{"compound": "Sn4Se7S", "space_group": "P3m1", "method": "PET-OMAD-S+D3(BJ) (machine-learned potential)", "remark": "doubtful: it relaxed to a cell whose proportions differ from the given one's by over 8%", "volume per atom [Å³ per atom]": 23}